Computed values

a mean-field microkinetic model on optB88-vdW//rev-vdW-DF2 (worse than guessing on published processes) predicts that thermal ALD of MoSi₂ by sequential Mo(C₆H₆)₂, then SiCl₄, then H₂ exposures on Mo/Si-terminated tetragonal-phase MoSi₂(110) (doses: 10 Pa for 2 s then 100 Pa for 10 s then 100 Pa for 10 s, with 5 s purges) (remark: this model missed its lab check; the model has no sink for the precursor's carbon, so any that stays limits growth; self-limited growth, off the film's composition) has a net growth per cycle (GPC) of Mo at 300 °C of 0.57 atoms/nm² and a net growth per cycle (GPC) of Si at 300 °C of 0.35 atoms/nm².